First-principles data

At the DFT (PBE) level, NbGeO4 (Cmmm) shows a density of states N(E) averaged over approximately E_F ± 0.2 eV of 0.249 states/eV per atom, an isotropic shear modulus μ (Hill approximation) of 117.8 GPa, a Young's modulus E in the Hill approximation of 297.4 GPa, a ν_H of 0.262, a longitudinal wave velocity of the polycrystalline aggregate of 7.910 km s⁻¹ and a transverse elastic wave velocity in the polycrystal of 4.494 km s⁻¹.
At the vdW-DF level, TaWO5 (Amm2) shows a density of states N(E) averaged over approximately E_F ± 0.2 eV of 0.463 states/eV per atom.